compound  space group  system  experiment  functional  remark  electron affinity [eV]
InAl₃As₄  Cm, #8  (010) face, slab thickness = 8.2 Å  -  r²SCAN  -  3.7
Zn₃SSe₂  Cmc2₁, #36  (100) face, slab thickness = 5.9 Å  -  revPBE  -  2.9
TiPtSe₃Te  Pm, #6  ultrathin sheet, layer number N = 1  -  r²SCAN+rVV10  doubtful  4.9
Sc2TaNbO8  Cmmm  (010) surface, 10.4 Å film  -  r²SCAN+D3(BJ)-ATM  -  4.8
MgPbO₂  P4/nmm, #129  (100) face, slab thickness = 9.6 Å  -  HSE06+D3(BJ)  -  3.3
ScAlN2  P4/mmm  (110) surface, 10.7 Å film  -  GGA-PBEsol  -  2.5
MgZn5O6  P31m  (10-10) surface, 14.6 Å film  -  GGA-PBEsol  -  4.9
6H-CdI₂  P3̄m1, #164  ultrathin sheet, layer number N = 1  -  HSE  -  3.5
In₂SbI  P6₃mc, #186  ultrathin sheet, layer count 3  -  r²SCAN+D3(BJ)  doubtful  3.8
MgZnO2  Pmn21  (100) surface, 9.9 Å film  -  PBE0@PBE  -  3.1
GaAlSbAs  R3m, #160  (112̄0) face, slab thickness = 6.3 Å  -  r²SCAN  -  4.8
MgScGaO₄  R3m, #160  (112̄0) face, slab thickness = 6.6 Å  -  GGA-PBEsol  -  2.7
rutile (TiO₂)  -  (100) face, slab thickness = 4.6 Å  TiO2 (rutile, P42/mnm): electron affinity = 3.9 eV (approximate)  GGA-PBEsol  -  4.7
InGa₂P₃  Cmc2₁, #36  (110) face, slab thickness = 11.6 Å  -  HSE06@PBE  -  3.6
Ge₂NBr  Pmn2₁, #31  ultrathin sheet, layer count 2  -  optB88-vdW  -  4.5
Zn2SeTe  R3m  (11-20) surface, 6.3 Å film  -  LDA  -  3.9
zircon-type HfSiO₄  -  (110) face, slab thickness = 6.9 Å  -  GGA-PBEsol  -  3.4
α-CaH₂  -  (100) face, slab thickness = 14.8 Å  -  PBE+D3  -  2.4
LiBeAs  P4/nmm, #129  (100) face, slab thickness = 7.5 Å  -  r²SCAN+D3(BJ)  -  2.7
InScAl2O6  P21/c  (010) surface, 10.3 Å film  -  GGA-PBE  -  4.3
NaLiS2  C2/m  (010) surface, 6.9 Å film  -  LDA  -  3.7
In₂Al₃As₅  Imm2, #44  (100) face, slab thickness = 8.3 Å  -  MS2  -  4.1
Mo3WSe8  -  sheet  -  GGA-PBEsol  -  3.8
Ga₃PAs₂  P3m1, #156  (112̄0) face, slab thickness = 7.9 Å  -  PBE0@PBE  -  3.5